First-principles data

We ran MACE-MPA-0 (machine-learned potential) on Ba2SbTaO6 [R-3] and found that its lowest zone-centre optic mode frequency (negative when imaginary) is -90.17 cm^-1.